1. P42/mnm MgF2(101) on Pnma YFeO3(110), fit 2: r2SCAN+rVV10 work of separation 1.41 J/m², shortest distance across 1.91 Å, interface dipole 0.651 eV
2. SrCl₂(110) on a Sc₂Se₃(001) substrate: r2SCAN+rVV10 with HSE06 band edges valence offset (film less substrate) -2.57 eV, conduction offset (film less substrate) 2.83 eV
3. Cmcm CaSO4(100) on I41/a ZrGeO4(112), fit 2: r2SCAN+rVV10 with HSE06 band edges valence offset (film less substrate) -0.811 eV, conduction offset (film less substrate) 1.58 eV
4. β-W(100)/InTaO₄(010): r2SCAN+rVV10 with HSE06 band edges (remark: this method failed a lab check: a barrier's change between two metals on one substrate) electron barrier 1.56 eV, hole barrier 3.80 eV